{"formula": "a-InGaZnO (In:Ga:Zn = 1:3:2)", "case": "Ga atom (with a share of the trapped electrons; neighbours O at 1.89, 1.91, 2.04 and 2.10 Å; nearest metal Ga at 2.45 Å; 2.42 Å from the defect) at interstitial H (charge -1; as a hydroxyl; nearest metals Ga at 2.4 Å, Zn at 2.7 Å, Ga at 2.9 Å, In at 3.1 Å and In at 3.2 Å)", "xc": "r2SCAN ΔSCF", "remark": "not checked against measurements; a learned potential made the glass; metals trap two of the electrons, and in HSE06 such forms are almost never as stable as charge +1; includes a lasting rearrangement of the glass; without the cell's charged background, about 0.2 eV higher per unit of positive charge", "core-level Ga 2p binding-energy shift (relative to its element's mean in the defect-free film) [eV]": -0.34}
{"formula": "amorphous InGaZnO4 (cooled at 270 K/ps)", "case": "Ga atom (neighbours O at 1.83, 1.88 and 1.96 Å; H at 1.52 Å; nearest metal In at 3.08 Å; 1.52 Å from the defect) at an O vacancy holding two H (charge 0; as two H on metals; the missing O was bonded to 2 In and 1 Ga; nearest metals Ga at 1.8 Å, In at 2.3 Å, Zn at 2.8 Å, In at 2.9 Å and Zn at 3.5 Å)", "xc": "HSE06 ΔSCF on r2SCAN geometries", "remark": "not checked against measurements; a learned potential made the glass; includes a lasting rearrangement of the glass", "core-level Ga 2p binding-energy shift (relative to its element's mean in the defect-free film) [eV]": -0.13}
{"formula": "CuAu-type GaInAs2", "case": "H(i), In and Ga in alternate (001) planes (the real alloy is mostly random), charge +1, atom: Ga with 3 As at 2.41 to 2.43 Å, 2.0 Å from the defect", "xc": "r2SCAN ΔSCF", "remark": "such values missed their lab check, which had only other elements; one k-point can split like atoms by about 0.3 eV", "core-level Ga 2p binding-energy shift (relative to the perfect crystal) [eV]": 0.69, "initial-state part of the Ga 2p shift (relative to the perfect crystal) [eV]": 0.72, "final-state (screening) part of the Ga 2p shift (relative to the perfect crystal) [eV]": -0.03}
{"formula": "gallium nitride", "case": "Zn(Ga)–O(N) complex, charge 0, atom: Ga with 3 N at 1.92 to 1.93 Å and 1 O at 1.96 Å, 2.0 Å from the defect", "xc": "PBEsol ΔSCF on r2SCAN geometries", "remark": "such values missed their lab check, which had only other elements", "core-level Ga 2p binding-energy shift (relative to the perfect crystal) [eV]": 0.42}
{"formula": "amorphous In-Ga-Zn oxide (In:Ga:Zn = 4:1:1)", "case": "metal with a share of the trapped electrons at an O vacancy (charge 0)", "xc": "r2SCAN ΔSCF", "remark": "not checked against measurements; a learned potential made the glass; some sites aren't minima in HSE06", "core-level Ga 2p binding-energy shift (relative to its element's mean in the defect-free film, mean over 5 sites where that is Ga) [eV]": -0.24, "core-level Ga 2p binding-energy shift (relative to its element's mean in the defect-free film, lowest of 5 sites where that is Ga) [eV]": -0.34, "core-level Ga 2p binding-energy shift (relative to its element's mean in the defect-free film, highest of 5 sites where that is Ga) [eV]": -0.09, "scatter (1σ) of the core-level Ga 2p binding-energy shift (over 5 sites where that is Ga) [eV]": 0.10}
{"formula": "a-InGaZnO (In:Ga:Zn = 3:1:1)", "case": "Ga atom (with a share of the trapped electrons; neighbours O at 1.92, 1.94 and 2.04 Å; nearest metal In at 2.76 Å; 1.43 Å from the defect) at an O vacancy holding one H (charge -1; as H on metal; the missing O was bonded to 3 In and 1 Ga; nearest metals Ga at 1.4 Å, In at 2.0 Å, In at 2.5 Å, In at 3.6 Å and Ga at 3.9 Å)", "xc": "HSE06 ΔSCF on r2SCAN geometries", "remark": "not checked against measurements; a learned potential made the glass; metals trap two of the electrons, and in HSE06 such forms are almost never as stable as charge +1; without the cell's charged background, about 0.2 eV higher per unit of positive charge", "core-level Ga 2p binding-energy shift (relative to its element's mean in the defect-free film) [eV]": -0.06}
{"formula": "am-Ga2O3", "case": "Ga atom (neighbours O at 1.80, 1.87, 1.89 and 1.90 Å; nearest metal Ga at 2.94 Å; 2.37 Å from the defect) at interstitial H (charge +1; as a hydroxyl; nearest metals Ga at 2.4 Å, Ga at 2.6 Å, Ga at 2.6 Å, Ga at 3.1 Å and Ga at 3.4 Å)", "xc": "r2SCAN ΔSCF", "remark": "not checked against measurements; a learned potential made the glass; includes a lasting rearrangement of the glass; without the cell's charged background, about 0.2 eV higher per unit of positive charge", "core-level Ga 2p binding-energy shift (relative to its element's mean in the defect-free film) [eV]": 0.42}
{"formula": "amorphous In-Ga-Zn oxide (In:Ga:Zn = 1:2:1)", "case": "Ga atom (neighbours O at 1.83, 1.87 and 1.90 Å; H at 1.55 Å; nearest metal Ga at 3.16 Å; 1.55 Å from the defect) at an O vacancy holding two H (charge 0; as two H on metals; the missing O was bonded to 1 In, 2 Ga and 1 Zn; nearest metals Ga at 1.8 Å, Ga at 2.1 Å, In at 2.1 Å, Zn at 2.6 Å and Zn at 3.6 Å)", "xc": "HSE06 ΔSCF on r2SCAN geometries", "remark": "not checked against measurements; a learned potential made the glass", "core-level Ga 2p binding-energy shift (relative to its element's mean in the defect-free film) [eV]": -0.44}
{"formula": "amorphous InGaO_x (In/Ga = 3/1)", "case": "Ga atom (neighbours O at 1.83, 1.87, 1.89, 1.89 and 2.21 Å; nearest metal In at 2.82 Å), no defects, quench #4", "xc": "LAK ΔSCF on r2SCAN geometries", "remark": "not checked against measurements; a learned potential made the glass", "core-level Ga 2p binding-energy shift (relative to its element's mean in the defect-free film) [eV]": 0.05}
{"formula": "a-InGaZnO (In:Ga:Zn = 4:2:3)", "case": "Ga atom (neighbours O at 1.80, 1.84 and 1.93 Å; H at 1.58 Å; nearest metal Zn at 2.95 Å; 1.58 Å from the defect) at an O vacancy holding one H (charge +1; as H on metal; the missing O was bonded to 1 In, 1 Ga and 2 Zn; nearest metals Ga at 1.7 Å, Zn at 2.1 Å, In at 2.5 Å, Zn at 2.8 Å and Zn at 3.5 Å)", "xc": "LAK ΔSCF on r2SCAN geometries", "remark": "not checked against measurements; a learned potential made the glass; without the cell's charged background, about 0.2 eV higher per unit of positive charge", "core-level Ga 2p binding-energy shift (relative to its element's mean in the defect-free film) [eV]": 0.38}
{"formula": "gallium arsenide", "case": "Zn(Ga), charge -1, atom: Ga with 4 As at 2.43 to 2.47 Å, 4.0 Å from the defect", "xc": "PBEsol ΔSCF on r2SCAN geometries", "remark": "such values missed their lab check, which had only other elements; one k-point can split like atoms by about 0.3 eV", "core-level Ga 2p binding-energy shift (relative to the perfect crystal) [eV]": -0.26}
{"formula": "a-InGaZnO (In:Ga:Zn = 1:1:2)", "case": "Ga atom (with a share of the trapped electrons; neighbours O at 1.85, 1.85 and 1.87 Å; nearest metal In at 2.56 Å; 2.82 Å from the defect) at interstitial H (charge -1; as a hydroxyl; nearest metals Ga at 2.5 Å, In at 2.7 Å, Ga at 2.8 Å, In at 3.0 Å and Zn at 3.1 Å)", "xc": "LAK ΔSCF on r2SCAN geometries", "remark": "not checked against measurements; a learned potential made the glass; the structure isn't a minimum in HSE06; metals trap two of the electrons, and in HSE06 such forms are almost never as stable as charge +1; includes a lasting rearrangement of the glass; without the cell's charged background, about 0.2 eV higher per unit of positive charge", "core-level Ga 2p binding-energy shift (relative to its element's mean in the defect-free film) [eV]": -0.57}
{"formula": "amorphous GaZnO_x (Ga/Zn = 5/1)", "case": "Ga atom (neighbours O at 1.85, 1.86 and 1.88 Å; H at 1.69 and 1.76 Å; nearest metal Ga at 2.86 Å; 1.64 Å from the defect) at an O vacancy holding two H (charge 0; as two H on metals; the missing O was bonded to 3 Ga; nearest metals Ga at 1.6 Å, Ga at 2.0 Å, Ga at 2.1 Å, Ga at 3.5 Å and Ga at 3.5 Å)", "xc": "r2SCAN ΔSCF", "remark": "not checked against measurements; a learned potential made the glass", "core-level Ga 2p binding-energy shift (relative to its element's mean in the defect-free film) [eV]": 0.14}
{"formula": "amorphous InGaO_x (In/Ga = 1/1)", "case": "Ga atom (neighbours O at 1.82, 1.85, 1.86 and 1.90 Å; nearest metal In at 3.00 Å), no defects, quench #4", "xc": "LAK ΔSCF on r2SCAN geometries", "remark": "not checked against measurements; a learned potential made the glass", "core-level Ga 2p binding-energy shift (relative to its element's mean in the defect-free film) [eV]": 0.30}
{"formula": "SiO2 on the polar planes of GaN", "case": "Ga atom (bonded to 3 O at 1.81 to 1.90 Å and 1 N at 2.03 Å; 5.4 Å from the defect's centre; 1.2 Å into the amorphous SiO2 from the interface at the N face (000-1) of GaN) at interstitial H (charge +1; 2.4 Å into the amorphous SiO2 from the interface at the N face (000-1) of GaN) in a stack", "xc": "HSE06 ΔSCF", "remark": "atoms' shifts narrowly missed their lab check; one small model of the interface", "core-level Ga 2p binding-energy shift (relative to the same atom without the defect) [eV]": 0.43}
{"formula": "amorphous Al2O3 on amorphous InGaZnO4", "case": "Ga atom (bonded to 4 O at 1.76 to 1.92 Å; 5.9 Å from the defect's centre; 2.2 Å into the amorphous InGaZnO4 from the interface) at C on O's site with added H (charge +4; spin moment 1 μB; 0.4 Å into the amorphous InGaZnO4 from the interface) in a stack", "xc": "HSE06 ΔSCF", "remark": "atoms' shifts narrowly missed their lab check; one small model of the interface; the mean of any spin-split line; includes a wider rearrangement of the stack; atoms move off their sites; a lower structure may be missing", "core-level Ga 2p binding-energy shift (relative to the same atom without the defect) [eV]": 0.55}
{"formula": "a-InGaZnO (In:Ga:Zn = 1:3:6)", "case": "Ga atom (with a share of the trapped electrons; neighbours O at 1.86, 1.89 and 1.91 Å; nearest metal Ga at 2.50 Å; 1.34 Å from the defect) at an O vacancy (charge 0; the missing O was bonded to 2 Ga and 1 Zn; nearest metals Ga at 1.3 Å, Ga at 1.7 Å, Zn at 2.3 Å, Ga at 3.1 Å and Zn at 3.1 Å)", "xc": "LAK ΔSCF on r2SCAN geometries", "remark": "not checked against measurements; a learned potential made the glass", "core-level Ga 2p binding-energy shift (relative to its element's mean in the defect-free film) [eV]": -0.32}
{"formula": "amorphous InGaO_x (In/Ga = 1/5)", "case": "Ga atom (neighbours O at 1.89, 1.90, 1.96, 1.97 and 2.05 Å; nearest metal Ga at 2.89 Å), no defects, quench #1", "xc": "r2SCAN ΔSCF", "remark": "not checked against measurements; a learned potential made the glass", "core-level Ga 2p binding-energy shift (relative to its element's mean in the defect-free film) [eV]": -0.04}
{"formula": "a-InGaZnO (In:Ga:Zn = 2:2:1)", "case": "Ga atom (neighbours O at 1.80, 1.81, 1.93 and 1.99 Å; nearest metal Zn at 2.96 Å; 2.63 Å from the defect) at interstitial H (charge +1; as a hydroxyl; nearest metals In at 2.6 Å, Ga at 2.6 Å, In at 2.7 Å, Ga at 2.7 Å and Ga at 3.0 Å)", "xc": "HSE06 ΔSCF on r2SCAN geometries", "remark": "not checked against measurements; a learned potential made the glass; without the cell's charged background, about 0.2 eV higher per unit of positive charge", "core-level Ga 2p binding-energy shift (relative to its element's mean in the defect-free film) [eV]": 0.99}
{"formula": "Si3N4 on the polar planes of GaN", "case": "Ga atom (bonded to 3 N at 1.90 to 1.93 Å; 1.9 Å from the defect's centre; 0.8 Å into the GaN from the interface at the Ga face (0001) of GaN) at an N vacancy (charge +1; 1.4 Å into the GaN from the interface at the Ga face (0001) of GaN) in a stack", "xc": "HSE06 ΔSCF", "remark": "atoms' shifts narrowly missed their lab check; one small model of the interface", "core-level Ga 2p binding-energy shift (relative to the mean line inside the GaN without the defect) [eV]": 0.61}
{"formula": "amorphous Ga-Zn oxide (Ga:Zn = 1:1)", "case": "Ga atom (with a share of the trapped electrons; neighbours O at 1.88, 1.92 and 2.00 Å; nearest metal Ga at 2.41 Å; 2.68 Å from the defect) at interstitial H (charge -1; as a hydroxyl; nearest metals Ga at 2.4 Å, Ga at 2.5 Å, Zn at 2.5 Å, Ga at 2.7 Å and Ga at 2.9 Å)", "xc": "r2SCAN ΔSCF", "remark": "not checked against measurements; a learned potential made the glass; metals trap two of the electrons, and in HSE06 such forms are almost never as stable as charge +1; includes a lasting rearrangement of the glass; without the cell's charged background, about 0.2 eV higher per unit of positive charge", "core-level Ga 2p binding-energy shift (relative to its element's mean in the defect-free film) [eV]": -0.28}
{"formula": "pseudomorphic Al0.25Ga0.75N/GaN(0001)", "case": "Ga atom (bonded to 4 N at 1.94 to 1.96 Å; 3.4 Å from the defect's centre; 1.6 Å into the Al0.25Ga0.75N from the interface at the Ga face (0001) of GaN) at interstitial H (charge +1; 2.7 Å into the Al0.25Ga0.75N from the interface at the Ga face (0001) of GaN) in a stack", "xc": "r2SCAN ΔSCF on HSE06 geometries", "remark": "atoms' shifts narrowly missed their lab check; one small model of the interface; the alloy is an ordered stand-in", "core-level Ga 2p binding-energy shift (relative to the same atom without the defect) [eV]": 0.30}